Simulation summary

ClFLi$_2$ in P3m1, (11$\bar{2}$0) surface plane, 10.7 Å film | SevenNet-0 (machine-learned potential) | γ$_{surf}$ 0.04 J m⁻²